Crystal & Symmetry & System & Theory & Remark & Average electron effective mass [mₑ] \\
\hline
orthorhombic CuC$_{4}$N$_{3}$ & Ima2, #46 & - & r²SCAN+D3(BJ) & doubtful: it relaxed to a cell whose proportions differ from the given one's by over 8% & 1.98 \\
tetragonal HgP$_{2}$ & P4$_{3}$2$_{1}$2, #96 & - & DFT (PBEsol) & - & 0.19 \\
orthorhombic Cd$_{4}$ZnS$_{5}$ & Imm2, #44 & - & DFT (PBEsol) & - & 0.12 \\
monoclinic W$_{3}$Mo$_{2}$S$_{6}$Se$_{4}$ & Cm, #8 & free-standing 2D crystal, 2 layers & r²SCAN+D3(BJ) & - & 0.40 \\